Calculated properties

According to rev-vdW-DF2, inward transport of atomic chlorine at the silicon-terminated (112) facet of MoSi$_2$ in its tetragonal form (1.2 × 10¹⁴ Cl atoms/cm², migration from the most favorable site no deeper than 2.15 Å to the most favorable one 2.15–4.3 Å deep) (remark: not checked against measurements; a host atom moved far off its site; metastable, as a structure with a displaced host atom lies over 1 eV lower; the saddle leads to a state with a displaced host atom; not the effective barrier, as the route passes a lower minimum that would trap the atom) has an energy of the saddle point relative to the starting site, without zero-point energy of 1.09 eV.